## aqueous cleavage of the Si-O bond of Si(OH)F2-OSiH3 (a cluster model of SiO2) by water (helped by NH4⁺), 3 additional explicit H₂O, etchant at 1 mol L⁻¹, associative reaction path
ωB97M-V/SMD//B3LYP-D4 results
remark: this method missed its lab check
reactant complex (RC) electronic energy relative to infinitely separated reactants: -41.7 kJ/mol
electronic energy of transition state 1 (silicon–oxygen bond formation) referenced to the infinitely separated reactants: -30.8 kJ/mol
electronic energy of formation of the first intermediate (adduct) from the isolated reactants: -41.0 kJ/mol
ΔE_elec of the H-transfer transition state TS2 vs. separated reactants: -28.7 kJ/mol
ΔE_elec of INT2 (adduct) vs. separated reactants: -41.8 kJ/mol
electronic energy of TS3 (H transfer) relative to the separated reactants: -17.6 kJ/mol

## the aqueous cleavage of the Si-Si bond of Si(OH)3-SiH3 (a cluster model of silicon) by acid hydrolysis with H3O⁺, 3 further explicit waters, etchant at 1 mol/L, associative path
ωB97M-V/SMD//B3LYP-D4 results
remark: this method missed its lab check; probably too high, as the hydronium must stay beside the bond
reactant complex (RC) electronic energy relative to infinitely separated reactants: -38.8 kJ/mol
ΔEel(separated reactants → TS1, Si–O formation + H transfer): 12.6 kJ/mol
electronic energy of INT (adduct) relative to infinitely separated reactants: 10.9 kJ/mol
electronic energy of the second transition state relative to the separated reactants (Si-Si breaks and 3 H transfers): 77.5 kJ/mol
ΔE_elec of the product complex vs. separated reactants: -134.3 kJ/mol

## oxidation of the Ge-Si bond in the SiGe cluster model GeH(GeH₃)(SiH₃)-SiH₃ by aqueous peracetic acid, 3 additional explicit water molecules, 1 M etchant, single-step oxidation
ωB97M-V/SMD//B3LYP-D4 results
remark: this method missed its lab check
reactant complex (RC) electronic energy relative to infinitely separated reactants: -34.8 kJ/mol
electronic energy of the transition state relative to the separated reactants (Ge-O forms, Si-O forms, Ge-Si breaks, O-O breaks and H transfer): 53.7 kJ/mol
ΔE_elec of the product complex vs. separated reactants: -459.6 kJ/mol

## the aqueous cleavage of the Si-H bond of SiH(SiH3)2-H (a cluster model of silicon) by HF, 3 further explicit waters, etchant at 1 mol/L, associative path
ωB97M-V/SMD//B3LYP-D4 results
remark: this method missed its lab check
reactant complex (RC) electronic energy relative to infinitely separated reactants: -18.0 kJ/mol
electronic energy of TS1 (Si–F bond formation and 2 H transfers) relative to the separated reactants: 41.2 kJ/mol
electronic energy of INT (adduct) relative to infinitely separated reactants: 39.2 kJ/mol
electronic energy of TS2 (Si–H bond cleavage and H transfer) relative to separated reactants: 44.6 kJ/mol
ΔE_elec of the product complex vs. separated reactants: -59.8 kJ/mol

## breaking of the Si–O bond in the SiO₂ model compound Si(OSiH₃)(OH)₂-OSiH₃ by HF combined with ethanoic acid under aqueous conditions, 1 M pre-complexed etchant, +3 explicit H2O, associative route
ωB97M-V/SMD//B3LYP-D4 results
remark: this method missed its lab check
reactant complex (RC) electronic energy relative to infinitely separated reactants: -48.2 kJ/mol
electronic energy of transition state 1 (silicon–fluorine bond formation) referenced to the infinitely separated reactants: -25.7 kJ/mol
electronic energy of formation of the first intermediate (adduct) from the isolated reactants: -45.6 kJ/mol
ΔE_elec of the H-transfer transition state TS2 vs. separated reactants: -31.0 kJ/mol
ΔE_elec of INT2 (adduct) vs. separated reactants: -32.9 kJ/mol
electronic energy of the silicon–oxygen bond cleavage transition state (TS3) referenced to the infinitely separated reactants: -29.1 kJ/mol

## aqueous wet-etch step in which two HF together break the Si-O bond of the SiO₂ model Si(OH)₃-OSi(OH)₃, 1 M pre-complexed etchant, +3 explicit H2O, associative route
ωB97M-V/SMD//B3LYP-D4 results
remark: this method missed its lab check
reactant complex (RC) electronic energy relative to infinitely separated reactants: -56.1 kJ/mol
electronic energy of transition state 1 (silicon–fluorine bond formation) referenced to the infinitely separated reactants: -32.3 kJ/mol
electronic energy of INT (adduct) relative to infinitely separated reactants: -49.9 kJ/mol
TS2 electronic energy referenced to the free reactants (Si-O bond-breaking step involving 2 H transfers): -37.8 kJ/mol
ΔE_elec of the product complex vs. separated reactants: -68.8 kJ/mol

## the aqueous cleavage of the Si-H bond of Si(SiH3)F2-H (a cluster model of silicon) by HF, 3 further explicit waters, etchant at 1 mol/L, associative path
ωB97M-V/SMD//B3LYP-D4 results
remark: this method missed its lab check
reactant complex (RC) electronic energy relative to infinitely separated reactants: -26.3 kJ/mol
ΔEel(separated reactants → TS1, Si–F formation + H transfer): -22.0 kJ/mol
electronic energy of INT (adduct) relative to infinitely separated reactants: -45.2 kJ/mol
electronic energy of TS2 (Si–H bond cleavage and H transfer) relative to separated reactants: 10.1 kJ/mol
ΔE_elec of the product complex vs. separated reactants: -110.1 kJ/mol

## HF₂⁻-induced Si–Si bond breaking in water at a SiH₂-Si edge position of the H-passivated Si10 cage mimicking Si(100), 3 additional explicit H₂O, etchant at 1 mol L⁻¹, associative reaction path
ωB97M-V/SMD//B3LYP-D4 results
remark: this method missed its lab check
reactant complex (RC) electronic energy relative to infinitely separated reactants: -24.3 kJ/mol
electronic energy of TS1 (Si–F bond formation and 2 H transfers) relative to the separated reactants: 10.4 kJ/mol
electronic energy of formation of the first intermediate (adduct) from the isolated reactants: -7.0 kJ/mol
ΔEel(separated reactants → IM2, bond broken and new group on the central atom): 20.2 kJ/mol
electronic energy of TS3 (H transfer) relative to the separated reactants: 38.6 kJ/mol
ΔE_elec of the product complex vs. separated reactants: -111.5 kJ/mol

## the aqueous cleavage of the Si-Si bond of SiH3-SiH3 (a cluster model of silicon) by water, 3 further explicit waters, in pure water, direct path with no adduct
ωB97M-V/SMD//B3LYP-D4 results
remark: this method missed its lab check
reactant complex (RC) electronic energy relative to infinitely separated reactants: -14.4 kJ/mol
electronic energy of the first transition state relative to the separated reactants (Si-O forms, Si-Si breaks and 2 H transfers): 94.7 kJ/mol
relative electronic energy of the bond-cleaved intermediate with a new group on the central atom (separated reactants as zero): 81.1 kJ/mol
TS2 electronic energy (2 × H transfer, vs. free reactants): 83.6 kJ/mol
ΔE_elec of the product complex vs. separated reactants: -87.4 kJ/mol

## aqueous cleavage of the P-O bond of PO(OH)2-OSi(OH)3 (a cluster model of phosphosilicate glass) by F⁻, 3 additional explicit H₂O, etchant at 1 mol L⁻¹, associative reaction path
ωB97M-V/SMD//B3LYP-D4 results
remark: this method missed its lab check
reactant complex (RC) electronic energy relative to infinitely separated reactants: -111.6 kJ/mol
ΔEel(separated reactants → TS1, P–F formation + H transfer): -10.5 kJ/mol
electronic energy of INT (adduct) relative to infinitely separated reactants: -27.1 kJ/mol
electronic energy of TS2 (P-O bond cleavage and H transfer) relative to the separated reactants: -5.3 kJ/mol
ΔE_elec of the product complex vs. separated reactants: -111.7 kJ/mol

## F⁻-mediated hydrolysis of the Si–Ge linkage in the SiGe model compound SiH₂(GeH₃)-GeH₃ under aqueous conditions, 1 M etchant, +3 explicit H2O, direct reaction, no adduct formed
ωB97M-V/SMD//B3LYP-D4 results
remark: this method missed its lab check
reactant complex (RC) electronic energy relative to infinitely separated reactants: -25.2 kJ/mol
relative electronic energy of the bond-cleaved intermediate with a new group on the central atom (separated reactants as zero): 23.1 kJ/mol
ΔE_elec of the H-transfer transition state TS2 vs. separated reactants: 49.7 kJ/mol
ΔE_elec of the product complex vs. separated reactants: -80.3 kJ/mol

## NH₄⁺-assisted Si–O cleavage by aqueous HF₂⁻ in the Si(OH)F₂-OSiH₃ model of SiO₂, 1 M pre-complexed etchant, +3 explicit H2O, associative route
ωB97M-V/SMD//B3LYP-D4 results
remark: this method missed its lab check
reactant complex (RC) electronic energy relative to infinitely separated reactants: -40.4 kJ/mol
electronic energy of transition state 1 (silicon–fluorine bond formation) referenced to the infinitely separated reactants: -41.3 kJ/mol
electronic energy of formation of the first intermediate (adduct) from the isolated reactants: -71.9 kJ/mol
electronic energy of the second transition state relative to the separated reactants (Si-F forms and 3 H transfers): -39.8 kJ/mol
ΔE_elec of INT2 (adduct) vs. separated reactants: -100.7 kJ/mol
E(TS3) − E(separated reactants) for the step with 2 H transfers: -63.2 kJ/mol